Simulation summary

Within PET-OMat-S (machine-learned potential), BaCd2S3 in Cmmm is found to have a mean atomic volume of 29.0 Å^3/atom. Ni₂PdPtSi₄ in #6 ((001) plane strained biaxially by -1.6%) was studied in GGA-PBEsol, where its mean atomic volume equals 13.1 Å^3/atom. Within SevenNet-0 (machine-learned potential), RbC8 in Fddd is found to have a mean atomic volume of 13.7 Å^3/atom. Within GGA-PBEsol, In5GaBi6 in P-4m2 (+1.5% biaxial strain in the (100) plane) is found to have a mean atomic volume of 28.9 Å^3/atom. Within LDA, Cu2InAlO4 in P-3m1 is found to have a mean atomic volume of 11.5 Å^3/atom. Au3CdPb in P3m1 was studied in GGA-PBEsol, where its mean atomic volume equals 21.5 Å^3/atom. TiW₂ in #65 ((001) plane strained biaxially by -1.5%) was studied in EAM (force field), where its mean atomic volume equals 16.1 Å^3/atom. Within GGA-PBEsol, ordered Cd₀.₅Zn₀.₅O in #115 is found to have a mean atomic volume of 13.9 Å^3/atom. Within LDA, SnSi3 in P3m1 is found to have a mean atomic volume of 22.6 Å^3/atom. Within LDA, NiSi₄Ti in #38 is found to have a mean atomic volume of 12.8 Å^3/atom. CdSe₄Y₂ in #156 (at 1.5 GPa) was studied in GGA-PBE, where its mean atomic volume equals 32.9 Å^3/atom. Within GGA-PBE, C₃HfTa₂ in #164 ((0001) plane strained biaxially by -3.6%) is found to have a mean atomic volume of 11.1 Å^3/atom.